Calculated properties

Calculations on BiInNaCs (space group R3m, No. 160) with BEEF-vdW yield a hole mass (harmonic mean over directions) of 0.397 m_e.
With HISS, we obtain for Ni11Si5 (space group Pm-3m, No. 221) a density of states within about 0.4 eV of the Fermi level of 0.315 states/eV per atom.